DFT results

| Formula | Space group | Case | Theory | Remark | Result |
|---|---|---|---|---|---|
| F4̄3m ZnSe(100)/P4₂/nmc HfO₂(001) interface | - | - | r²SCAN+rVV10 | - | ideal work of separation (W_sep) 0.439 J m⁻²; minimum atom–atom distance between film and substrate 2.04 Å; interface dipole 0.444 eV |
| V5B6 | Pmma | (018) surface | r2SCAN | - | γ_surf 3.60 J m⁻² |
| P4̄m2 AlGaAs₂(100) [zincblende (110)]/R3̄m CuGaO₂(011̄2) interface | - | - | r²SCAN+rVV10 | - | ideal work of separation (W_sep) 0.832 J m⁻²; minimum atom–atom distance between film and substrate 1.84 Å; interface dipole 0.394 eV |
| SnInRh₃ | R3̄m | - | r2SCAN | - | formation energy -0.32 eV/atom |
| I4/mmm TiAl₃(001)/Fm3̄m NaCl(100) interface | - | - | r²SCAN+rVV10 | - | minimum atom–atom distance between film and substrate 2.67 Å; interface dipole 2.24 eV |
| Fm3̄m Al(111)/Fm3̄m Ni(111) interface | - | - | r²SCAN+rVV10 | - | ideal work of separation (W_sep) 4.01 J m⁻²; minimum atom–atom distance between film and substrate 2.24 Å; ΔΦ (film relative to the substrate) -0.855 eV |
| Cmcm DyCl3(010) on F-43m CdS(110) | - | - | r²SCAN+rVV10 | - | ideal work of separation (W_sep) 0.181 J m⁻²; minimum atom–atom distance between film and substrate 3.26 Å; interface dipole -0.295 eV |
| Fm3̄m NaCl(100)/P4₂/nmc Zn₃P₂(100) interface, lattice match 2 | - | - | r²SCAN+rVV10 | - | ideal work of separation (W_sep) 0.453 J m⁻²; minimum atom–atom distance between film and substrate 2.52 Å; interface dipole -1.37 eV |
| R-3m Sb(0001) on P6/mmm LaGa2(0001) | - | - | r²SCAN+rVV10 | - | ideal work of separation (W_sep) 1.86 J m⁻²; minimum atom–atom distance between film and substrate 3.32 Å; ΔΦ (film relative to the substrate) 0.712 eV |
| Pmc2₁ AlGaN₂(010) [wurtzite (10-10)]/P6₃mc ZnO(101̄0) | - | - | r²SCAN+rVV10 with HSE06 band edges | - | hole barrier from the film into the substrate 0.304 eV; electron barrier from the substrate into the film 2.17 eV |
| R3̄m SrSn₂As₂(0001)/P4₂/mnm MgF₂(100) interface | - | - | r²SCAN+rVV10 | this method failed a lab check: work of separation | ideal work of separation (W_sep) 0.176 J m⁻² |
| Im-3m Fe(100) on Pnma SrHfO3(010) | - | - | r²SCAN+rVV10 with HSE06 band edges | this method failed a lab check: a barrier's change between two metals on one substrate | φ_Bn 2.15 eV; φ_Bp 3.59 eV |
| Be₂RuNi₂Tm | Cmmm | - | r2SCAN | - | G-modulus 82 GPa; E 210 GPa |
| P42/mnm ZnF2(110) on P42/mnm SnO2(110) | - | - | r²SCAN+rVV10 with HSE06 band edges | - | hole barrier from the film into the substrate -1.08 eV; electron barrier from the substrate into the film 2.22 eV |
| Al₂PtHo | Cmcm | partner: Mg(0001), face: (1 1 2) | PBEsol | - | DFT-PBEsol W_adh for the interface with Mg(0001) 1.71 J m⁻² |
| P6₃/mmc Ru(0001)/Fddd TiSi₂(111) interface | - | - | r²SCAN+rVV10 | - | ideal work of separation (W_sep) 4.23 J m⁻²; minimum atom–atom distance between film and substrate 2.24 Å; ΔΦ (film relative to the substrate) 0.532 eV |
| 1L GaTe supported on IrO₂(110) | - | - | r²SCAN+rVV10 | - | rigid work of separation 0.634 J m⁻²; height of the monolayer above the substrate surface 2.11 Å; WF of the contact 5.99 eV; vacuum level with the sheet relative to that without it -1.24 eV |
| CdSe(0001) covered by Ti₅Si₃ | - | - | r²SCAN with HSE06 band edges | this method failed a lab check: a barrier's change between two contacts on one III–V crystal; this method failed a lab check: a barrier's change between two nitrides or other such compounds on Si or Ge | φ_Bn -0.879 eV; φ_Bp 2.29 eV |
| Pa2HfSiN2 | I41/amd | - | r2SCAN | - | density 12.25 g/cm3; energy relative to competing phases 57 meV per atom; cohesive energy E_c 6.98 eV/atom; total density of states (TDOS) at E_F 0.53 per eV per atom |
| In0.6875Ga0.3125As0.8125P0.1875/In0.375Al0.625As0.6875P0.3125 on InP(001) | - | - | HSE06 with spin–orbit coupling | - | electron barrier from the first layer into the second layer 0.798 eV; hole barrier from the first layer into the second layer 0.302 eV; theoretical bandgap of the first layer 0.660 eV; theoretical bandgap of the second layer 1.76 eV |
| P3̄m1 Co₂AlSi₂(011̄1)/I4₁/amd Mo₂N(100) interface | - | - | r²SCAN+rVV10 | - | ideal work of separation (W_sep) 3.12 J m⁻²; minimum atom–atom distance between film and substrate 1.96 Å; ΔΦ (film relative to the substrate) 0.720 eV |
| BeCsP | P6₃/mmc | - | r2SCAN | - | theoretical band gap 0.69 eV |
| F4̄3m InAs(110)/R3̄ CaSnO₃(011̄2) | - | - | r²SCAN+rVV10 with HSE06 band edges | - | hole barrier from the film into the substrate 2.87 eV; electron barrier from the substrate into the film -1.64 eV |
| P63mc AlN(11-20) on C2/c Y2MoO6(010) | - | - | r²SCAN+rVV10 with HSE06 band edges | - | hole barrier from the film into the substrate 0.607 eV; electron barrier from the substrate into the film 2.92 eV |